Simulation summary

GaAlPAs (R3m), -1% biaxial strain in the (11-20) plane by GFN1-xTB (tight binding) -> energy difference ΔE with respect to the unstrained lattice 1.820 meV/atom, average in-plane stress (tensile positive) -1.334 GPa
ordered Si0.5Ge0.5 (No. 44), -0.8% uniaxial strain along [100] by Tersoff (force field) -> energy difference ΔE with respect to the unstrained lattice 0.611 meV/atom, longitudinal stress in uniaxial tension (+) or compression (−) -1.147 GPa
VNbS4, freestanding sheet, +4% biaxial strain in its plane by SevenNet-0 (machine-learned potential) -> energy difference ΔE with respect to the unstrained lattice 30.15 meV/atom, average in-plane stress (tensile positive) 3.209 N/m
In2Ge2O7 (No. 227), +1.2% biaxial strain in the (001) plane by CHGNet 0.3.0 (machine-learned potential) -> energy difference ΔE with respect to the unstrained lattice 2.831 meV/atom, average in-plane stress (tensile positive) 3.593 GPa
Cd5HgS3Se3 (No. 8), +2% biaxial strain in the (001) plane by DFT (PBEsol) -> energy difference ΔE with respect to the unstrained lattice 3.828 meV/atom, average in-plane stress (tensile positive) 1.232 GPa
Ti3Al (P63/mmc), -1.5% biaxial strain in the (0001) plane by EAM (force field) -> energy difference ΔE with respect to the unstrained lattice 6.142 meV/atom, average in-plane stress (tensile positive) -3.970 GPa
SrMgSe2 (R-3m), +0.75% biaxial strain in the (0001) plane by PET-OMat-S+D3(BJ) (machine-learned potential) -> energy difference ΔE with respect to the unstrained lattice 0.857 meV/atom, average in-plane stress (tensile positive) 0.731 GPa
Ru5CuAl6 (No. 65), -3.6% uniaxial strain along [001] by PET-OMAD-S (machine-learned potential) -> energy difference ΔE with respect to the unstrained lattice 11.59 meV/atom, longitudinal stress in uniaxial tension (+) or compression (−) -8.082 GPa
SnCdS2 (No. 123), +3% uniaxial strain along [100] by PET-OMAD-S (machine-learned potential) -> energy difference ΔE with respect to the unstrained lattice 3.464 meV/atom, longitudinal stress in uniaxial tension (+) or compression (−) 1.727 GPa
RuNiGeSi (No. 4), -0.5% uniaxial strain along [010] by PET-OMat-S (machine-learned potential) -> energy difference ΔE with respect to the unstrained lattice 0.159 meV/atom, longitudinal stress in uniaxial tension (+) or compression (−) -0.808 GPa
cubic LaAlO3 (No. 221), +1.5% uniaxial strain along [111] by DFT (LDA) -> energy difference ΔE with respect to the unstrained lattice 2.827 meV/atom, longitudinal stress in uniaxial tension (+) or compression (−) 5.834 GPa
tetragonal Zn3P2, +1.5% biaxial strain in the (100) plane by DFT (PBEsol) -> energy difference ΔE with respect to the unstrained lattice 3.529 meV/atom, average in-plane stress (tensile positive) 2.193 GPa
Ga2SiO5 (No. 62), -3% biaxial strain in the (010) plane, other dimensions held by GFN1-xTB (tight binding) -> energy difference ΔE with respect to the unstrained lattice 15.69 meV/atom, average in-plane stress (tensile positive) -7.404 GPa
Ba3SnTi2O9 (No. 123), -0.8% uniaxial strain along [001] by DFT (PBE) -> energy difference ΔE with respect to the unstrained lattice 0.664 meV/atom, longitudinal stress in uniaxial tension (+) or compression (−) -1.829 GPa
Cd4SSe2Te (Pm), -2% biaxial strain in the (001) plane by DFT (PBEsol) -> energy difference ΔE with respect to the unstrained lattice 5.331 meV/atom, average in-plane stress (tensile positive) -1.362 GPa
Se (No. 152), -3% biaxial strain in the (0001) plane by PBE+D3(BJ) -> energy difference ΔE with respect to the unstrained lattice 5.095 meV/atom, average in-plane stress (tensile positive) -1.147 GPa
InAl3As4 (Cm), -2% uniaxial strain along [001] by SevenNet-l3i5+D3(BJ) (machine-learned potential) -> energy difference ΔE with respect to the unstrained lattice 2.270 meV/atom, longitudinal stress in uniaxial tension (+) or compression (−) -1.485 GPa
Fe3Ni2 (No. 123), +2.4% biaxial strain in the (001) plane, other dimensions held by PET-OMat-S (machine-learned potential) -> energy difference ΔE with respect to the unstrained lattice 13.87 meV/atom, average in-plane stress (tensile positive) 7.860 GPa
ordered Ge0.5Si0.5O2 (No. 65), +3% biaxial strain in the (001) plane by rigid-ion Morse (force field) -> energy difference ΔE with respect to the unstrained lattice 20.43 meV/atom, average in-plane stress (tensile positive) 11.33 GPa
Sn4Si4C5Ge3 (No. 6), -1.5% biaxial strain in the (100) plane by DFT (r2SCAN) (remark: doubtful) -> energy difference ΔE with respect to the unstrained lattice 5.746 meV/atom
wurtzite AlSb (P63mc), -2% biaxial strain in the (10-10) plane by DFT (PBE) -> energy difference ΔE with respect to the unstrained lattice 8.121 meV/atom, average in-plane stress (tensile positive) -2.169 GPa
SiGe5N8 (Pm), +1.6% uniaxial strain along [010] by PET-OMAD-S (machine-learned potential) -> energy difference ΔE with respect to the unstrained lattice 3.580 meV/atom, longitudinal stress in uniaxial tension (+) or compression (−) 5.886 GPa
ordered Hf0.75Zr0.25O2 (No. 111), -1% uniaxial strain along [001] by DFT (LDA) -> energy difference ΔE with respect to the unstrained lattice 1.318 meV/atom, longitudinal stress in uniaxial tension (+) or compression (−) -3.637 GPa
rock-salt SnSe (No. 225), +0.75% biaxial strain in the (001) plane by rev-vdW-DF2 -> energy difference ΔE with respect to the unstrained lattice 1.272 meV/atom, average in-plane stress (tensile positive) 1.014 GPa